DFT results

Compound, Space group, Method, Result
Cs5I4Br, "Amm2, orthorhombic", r²SCAN+rVV10, average volume per atom 46.6 Å^3/atom
BiIrSe, "Pmn21, orthorhombic", r²SCAN, theoretical band gap 0.00 eV